Within a mean-field microkinetic model on r2SCAN+rVV10//rev-vdW-DF2 (worse than guessing on published processes), thermal ALD of CuAl2 on Al/Cu-terminated θ-CuAl2(101) from Cu(P(CH3)3)(acac), then Al(CH3)2Cl, then H2 (doses: 10 Pa for 2 s then 100 Pa for 10 s then 100 Pa for 10 s, with 5 s purges, acac: acetylacetonate) (remark: this model missed its lab check; growth from the precursor alone may be false; the precursor already loosens a ligand as it lands; the model has no sink for the precursor's carbon, so any that stays limits growth; saturation is unsure, as dense layers rebuild the surface; growth, off the film's composition, with solid Al2O3 favoured; the co-reactant alone keeps depositing its own metal) is found to have a net Al gain per ALD cycle at a substrate temperature of 300 °C of 2.3 atoms/nm² and a net Cu gain per ALD cycle at a substrate temperature of 300 °C of 2.4 atoms/nm².